Calculated properties

Within HSE06 on r2SCAN geometries, an O atom (bonded to 2 In and 2 Zn; 2.39 Å from the defect) at an O vacancy holding one H (charge -1; as H on metal; the missing O was bonded to 1 In and 2 Zn; nearest metals Zn at 1.6 Å, Zn at 1.9 Å, In at 2.0 Å, Zn at 3.0 Å and Zn at 3.1 Å) in amorphous In-Ga-Zn oxide (In:Ga:Zn = 1:1:2) (remark: such values missed their lab check; a learned potential made the glass; it may ionize in a larger cell; metals trap two of the electrons, and in HSE06 such forms are almost never as stable as charge +1) is found to have a ¹⁷O quadrupole coupling C_Q (eQV_zz/h) of -2.32 MHz.

An O atom (bonded to 1 In, 1 Ga and 2 Zn; 3.05 Å from the defect) at interstitial H (charge -1; as H on metal; nearest metals In at 1.8 Å, Zn at 1.9 Å, Zn at 2.1 Å, Zn at 2.3 Å and In at 3.2 Å) in amorphous InGaZnO4 (cooled at 3 K/ps) was studied in HSE06 on r2SCAN geometries (remark: such values missed their lab check; a learned potential made the glass; usually not the lowest form at this charge; includes a lasting rearrangement of the glass), where its ¹⁷O quadrupole coupling C_Q (eQV_zz/h) equals -4.03 MHz.